Calculated properties

At the r2SCAN level, monoclinic AuO$_4$P [C2/c, #15] (300 K) shows a lattice thermal conductivity of 12 W/(m K), an isotopically pure lattice thermal conductivity of 12 W/(m K), a lattice thermal conductivity in 100 nm grains of 6.8 W/(m K), a lattice thermal diffusivity of 6.3 mm²/s, an isochoric heat capacity of 1.91 MJ/(m³ K) and a heat capacity weighted anharmonic linewidth percent of frequency of 1.3. According to r2SCAN, inverse spinel Ga$_2$MgO$_4$ [Imma, #74] (600 K) has a lattice thermal conductivity of 13 W/(m K), an isotopically pure lattice thermal conductivity of 13 W/(m K), a lattice thermal conductivity in 100 nm grains of 7.4 W/(m K), a lattice thermal diffusivity of 3.4 mm²/s, an isochoric heat capacity of 3.76 MJ/(m³ K) and a heat capacity weighted anharmonic linewidth percent of frequency of 2.5. At the r2SCAN level, PdSi4P4 [P1] (at 300 K) shows a lattice thermal conductivity of 12 W/(m K), an isotopically pure lattice thermal conductivity of 12 W/(m K), a lattice thermal conductivity in 100 nm grains of 5.3 W/(m K), a lattice thermal diffusivity of 6.2 mm²/s, an isochoric heat capacity of 1.91 MJ/(m³ K) and a heat capacity weighted anharmonic linewidth percent of frequency of 0.72. According to r2SCAN, monoclinic Ca$_2$O$_7$Ta$_2$ [C2/m, #12] (300 K) has a lattice thermal conductivity of 5.0 W/(m K), an isotopically pure lattice thermal conductivity of 5.0 W/(m K), a lattice thermal conductivity in 100 nm grains of 3.4 W/(m K), a lattice thermal diffusivity of 2.5 mm²/s, an isochoric heat capacity of 1.99 MJ/(m³ K) and a heat capacity weighted anharmonic linewidth percent of frequency of 2.5. At the r²SCAN+rVV10 level, orthorhombic MnOSe [Pnma, #62] (600 K) shows a lattice thermal conductivity (a) of 18 W/(m K), a lattice thermal conductivity (b) of 21 W/(m K) and a lattice thermal conductivity (c) of 1.4 W/(m K). According to r²SCAN+U, trigonal AgCrF$_6$Mg [P$\bar{3}$1c, #163] (600 K) has a lattice thermal conductivity (a) of 1.6 W/(m K), a lattice thermal conductivity (b) of 1.6 W/(m K) and a lattice thermal conductivity (c) of 0.70 W/(m K). At the r2SCAN level, orthorhombic N$_4$P$_2$Sn [Cmm2, #35] (600 K) shows a lattice thermal conductivity of 6.3 W/(m K), an isotopically pure lattice thermal conductivity of 6.3 W/(m K), a lattice thermal conductivity in 100 nm grains of 3.3 W/(m K), a lattice thermal diffusivity of 2.5 mm²/s, an isochoric heat capacity of 2.54 MJ/(m³ K) and a heat capacity weighted anharmonic linewidth percent of frequency of 1.5. According to r2SCAN, monoclinic Na$_2$O$_6$SnTe [P2$_1$/c, #14] (300 K) has a lattice thermal conductivity of 6.3 W/(m K), an isotopically pure lattice thermal conductivity of 6.3 W/(m K), a lattice thermal conductivity in 100 nm grains of 4.6 W/(m K), a lattice thermal diffusivity of 2.2 mm²/s, an isochoric heat capacity of 2.81 MJ/(m³ K) and a heat capacity weighted anharmonic linewidth percent of frequency of 1.8. At the r²SCAN+rVV10 level, BaYAgSe3 [Cmcm] (at 300 K) shows a lattice thermal conductivity (a) of 2.7 W/(m K), a lattice thermal conductivity (b) of 1.3 W/(m K) and a lattice thermal conductivity (c) of 1.6 W/(m K). According to r2SCAN, orthorhombic BaGa$_4$O$_8$Sr [Imm2, #44] (300 K) has a lattice thermal conductivity of 2.3 W/(m K), an isotopically pure lattice thermal conductivity of 2.3 W/(m K), a lattice thermal conductivity in 100 nm grains of 1.8 W/(m K), a lattice thermal diffusivity of 1.0 mm²/s, an isochoric heat capacity of 2.19 MJ/(m³ K) and a heat capacity weighted anharmonic linewidth percent of frequency of 2.9. According to r2SCAN, monoclinic B$_2$MgO$_4$ [C2/c, #15] (600 K) has a lattice thermal conductivity (a) of 7.6 W/(m K), a lattice thermal conductivity (b) of 9.9 W/(m K) and a lattice thermal conductivity (c) of 15 W/(m K). At the r²SCAN+U level, orthorhombic Mn$_2$O$_5$Sr$_2$ [Pbam, #55] (300 K) shows a lattice thermal conductivity (a) of 4.5 W/(m K), a lattice thermal conductivity (b) of 4.2 W/(m K) and a lattice thermal conductivity (c) of 6.4 W/(m K). According to r²SCAN+U, trigonal AsCoO$_6$Rh [P$\bar{3}$1c, #163] (600 K) has a lattice thermal conductivity (a) of 8.0 W/(m K), a lattice thermal conductivity (b) of 8.0 W/(m K) and a lattice thermal conductivity (c) of 4.0 W/(m K). According to r2SCAN, rhombohedral AlGaO$_3$ [R32, #155] (300 K) has a lattice thermal conductivity of 15 W/(m K), an isotopically pure lattice thermal conductivity of 15 W/(m K), a lattice thermal conductivity in 100 nm grains of 8.4 W/(m K), a lattice thermal diffusivity of 4.7 mm²/s, an isochoric heat capacity of 3.15 MJ/(m³ K) and a heat capacity weighted anharmonic linewidth percent of frequency of 1.3. According to r²SCAN+rVV10, tetragonal P$_4$SiSr$_4$ [P4$_2$/nmc, #137] (300 K) has a lattice thermal conductivity of 4.3 W/(m K), an isotopically pure lattice thermal conductivity of 4.3 W/(m K), a lattice thermal conductivity in 100 nm grains of 2.2 W/(m K), a lattice thermal diffusivity of 3.0 mm²/s, an isochoric heat capacity of 1.44 MJ/(m³ K) and a heat capacity weighted anharmonic linewidth percent of frequency of 2.1. According to r²SCAN+U, orthorhombic Cr$_2$O$_8$SnTe [Cmmm, #65] (300 K) has a lattice thermal conductivity (a) of 34 W/(m K), a lattice thermal conductivity (b) of 26 W/(m K) and a lattice thermal conductivity (c) of 47 W/(m K).